First-principles data

Within rSCAN, TiPdSi2 (space group Pmn2_1) is found to have a density of states N(E) averaged over approximately E_F ± 0.2 eV of 0.399 states/eV per atom.
The (010) facet of Ga2AsCl (space group Pmn2_1) (8.4 Å thin film) was studied in PBE+D4 (remark: doubtful: the cell's symmetry or starting geometry may have kept it from a lower structure), where its density of states N(E) averaged over approximately E_F ± 0.2 eV equals 0.145 states/eV per atom.
The (110) facet of YPtZn (space group I4mm) (5.0 Å thin film) was studied in DFT-PBEsol, where its density of states N(E) averaged over approximately E_F ± 0.2 eV equals 0.755 states/eV per atom.
Ti2AlAs (space group Imm2) was studied in RPBE, where its density of states N(E) averaged over approximately E_F ± 0.2 eV equals 0.884 states/eV per atom and its average v_F equals 2.363 10⁵ m/s.
The (100) facet of Ni2GaBi (space group Pmn2_1) (6.1 Å thin film) was studied in DFT-PBE (remark: doubtful: the k-mesh, or the interpolation on it, may be too coarse), where its density of states N(E) averaged over approximately E_F ± 0.2 eV equals 0.722 states/eV per atom.
Within DFT-PBEsol, a (110) film of MnCoPtNi (about 8 Å thick (on the ordered crystal's own axes), with Cu for the outermost Mn) is found to have a density of states N(E) averaged over approximately E_F ± 0.2 eV of 1.121 states/eV per atom, a degree of spin polarisation around E_F of -50.94 % and a largest single-site spin moment (m_max) of 3.131 μB.
Within DFT-PBEsol, the (110) facet of IrCoAl2 (space group Fm-3m) (4.1 Å thin film) is found to have a density of states N(E) averaged over approximately E_F ± 0.2 eV of 1.181 states/eV per atom.
Within BLYP, the (010) facet of Ta2NbCN2 (space group Amm2) (4.6 Å thin film) is found to have a density of states N(E) averaged over approximately E_F ± 0.2 eV of 1.116 states/eV per atom.